Calculated properties

Formula, Space group, Case, Method, Result
Hf4InSn, P4/mcc, "(101) surface, 4.3 Å film", SevenNet-0 (machine-learned potential), specific surface energy 1.2 J/m²
Ta₄Cu₃, P6/mmm, -, EAM (force field), Voigt–Reuss–Hill shear modulus 25.73 GPa; isotropic Young's modulus in the Voigt–Reuss–Hill (VRH) scheme 72.18 GPa; c11 209.8 GPa; c12 106.8 GPa; c13 61.37 GPa; c33 230.8 GPa
Zr₅AlC₂, P6̄m2, "neutral C vacancy defect (Vac_C), 32-site supercell, all Δμ = 0 relative to the elemental phases", r2SCAN, formation energy E_f 3.0 eV
Sc₄ZrRh₅, P4/mmm, "(101) face, film 12.4 angstroms in thickness", HSE03, density of electronic states g(E) within roughly 0.2 eV on either side of the Fermi level 0.528 states/eV per atom